{"compound": "CaCuGaP2", "space_group": "I-4m2", "method": "PET-OMat-S (machine-learned potential)", "remark": "without LO-TO splitting", "ω_max(Γ) [1/cm]": 289}
{"compound": "SnSi5", "space_group": "P-3m1", "method": "PET-OMAD-S (machine-learned potential)", "mean atomic volume [A^3/atom]": 22.1}